Y4Pd2O [I4/mmm] | DFT-r2SCAN | energy above hull 95 meV/atom | cohesive energy 5.29 eV/atom | states at Fermi level 0.47 per eV per atom | unenhanced Sommerfeld coefficient 7.84 mJ/(mol K²) | density 6.27 g/cm³
trigonal KCo(SeO4)2 [P-3] | r2SCAN+U | energy above hull 19 meV/atom | density 3.82 g/cm³
monoclinic Na2UGeSe4 [P2/m] | r2SCAN+rVV10 | energy above hull 38 meV/atom
CeLuCu2O2Te2 [P4mm] | DFT-r2SCAN | energy above hull 56 meV/atom
monoclinic CrH2Br6 [C2/c] | r2SCAN+U+rVV10 | energy above hull 94 meV/atom | density 3.74 g/cm³
monoclinic K2BaNpTe4 [P2/m] | r2SCAN+rVV10 | energy above hull 65 meV/atom
orthorhombic Sm4O4Se3 [Amm2] | DFT-r2SCAN | energy above hull 0.0 meV/atom
monoclinic Ca6N3H2 [C2/m] | DFT-r2SCAN | energy above hull 17 meV/atom | cohesive energy 3.78 eV/atom | density 2.41 g/cm³